Calculated properties

Compound  Space group  Case  Method  Remark  ΔEf [eV]
PdMgSrBa  R3m  neutral hydrogen in an interstitial position (H_i), 28-atom cell, from the pure elements  PET-MAD-S 1.6 (machine-learned potential)  -  -0.6
RuY8  P-62m  neutral vacant yttrium site (Va_Y) (13-fold site), 27-atom cell, Y-rich  r²SCAN+D3(BJ)-ATM+SOC  doubtful: it includes the strain energy of another functional's geometry  2.0
Mo6Nb5Ti  Immm  neutral vacant molybdenum site (Va_Mo) (next to 6 Nb and 2 Ti), 24-atom cell, from the pure elements  PET-OMAD-S (machine-learned potential)  -  2.5
Ir2WV  P4/mmm  neutral hydrogen in an interstitial position (H_i), 32-atom cell, from the pure elements  HSE  doubtful: it includes the strain energy of another functional's geometry  -0.1
CdMgSTe  I2_12_12_1  neutral vacant magnesium site (Va_Mg), 32-atom cell, from the pure elements  SCAN+rVV10  doubtful: it includes the strain energy of another functional's geometry  4.6
Ba2SiSe5  Cm  neutral Se vacancy (site 3 of 4), 32-atom cell, from the pure elements  r²SCAN  -  0.2
Hf2ZrSe2Te4  P3m1  neutral Te vacancy (site 2 of 4), 36-atom cell, from the pure elements  r²SCAN  doubtful: it includes the strain energy of another functional's geometry  3.4
AlGa2  P4/mmm  neutral antisite gallium on the aluminum sublattice (Ga_Al), 54-atom cell, Ga-rich  GGA-PBEsol  -  0.2
Mg2HfPt3  P-3m1  neutral Mg vacancy (next to 3 Hf, 3 Mg and 8 Pt), 36-atom cell, from the pure elements  r²SCAN  -  2.4
AuSr8P5  I-4  neutral vacant strontium site (Va_Sr) (site 2 of 2), 28-atom cell, from the pure elements  PET-OMat-S+D3(BJ) (machine-learned potential)  -  3.4
Mo2NbTi  Fm-3m  neutral antisite molybdenum on the niobium sublattice (Mo_Nb), 32-atom cell, from the pure elements  PET-MAD-S 1.6 (machine-learned potential)  -  -0.3
Si2Te  -  neutral vacant silicon site (Va_Si) (next to 2 Si and 2 Te) in a sheet, 24-atom cell, Si-rich  HSE  doubtful: it includes the strain energy of another functional's geometry  1.3
ZnGaInO4  R3m  neutral native zinc interstitial (Zn_i), 28-atom cell, from the pure elements  r²SCAN  -  4.1
Zn2AcPN4  I-42m  neutral helium in an interstitial position (He_i), 32-atom cell, from the pure elements  GGA-PBEsol  -  1.9
In4ZrSc5  P4/mmm  neutral vacant scandium site (Va_Sc) (site 2 of 3), 40-atom cell, from the pure elements  GGA-PBEsol  -  1.5
Pt3Hf5  I4/mcm  neutral vacant hafnium site (Va_Hf) (4-fold site), 32-atom cell, Hf-rich  r²SCAN  -  1.5